DFT results

| Crystal | Space group | Method | net magnetization [μB per atom] |
|---|---|---|---|
| NaBaP | P-62m | r2SCAN+rVV10 | 0.00 |
| MnSn$_{2}$F$_{6}$ | Fmm2 | r2SCAN+rVV10 | 0.00 |
| BaAg$_{2}$Se$_{2}$ | P$\bar{3}$m1 | r2SCAN+rVV10 | 0.00 |
| BiTe | Fm$\bar{3}$m | r²SCAN | 0.00 |
| SrHgSeS | Cm | r2SCANh | 0.00 |
| LiBeGe | P4/nmm | r2SCAN+rVV10 | 0.00 |
| AuZrN$_{2}$ | P6$_{3}$/mmc | GGA-PBE | 0.00 |
| CsAu$_{3}$Ge | P4mm | r²SCAN | 0.00 |
| Pb$_{2}$(BO$_{3}$)Br | P321 | r²SCAN | 0.00 |
| BaSrTe2S6 | R3 | r²SCAN | 0.00 |
| LuZn$_{3}$N$_{3}$ | P6$_{3}$/mmc | HSE | 0.00 |
| AcSi$_{2}$H | P3m1 | r²SCAN | 0.00 |
| Mg$_{2}$PbP$_{2}$ | P$\bar{3}$m1 | r2SCAN+rVV10 | 0.00 |
| Na$_{2}$Sn$_{2}$O$_{3}$ | I2$_{1}$3 | r²SCAN | 0.00 |
| Ca$_{3}$Ga$_{4}$MoO$_{12}$ | Ia$\bar{3}$ | DFT-LDA | 0.00 |
| Zr$_{2}$Tl$_{2}$Pb$_{5}$C | P$\bar{3}$m1 | r²SCAN | 0.00 |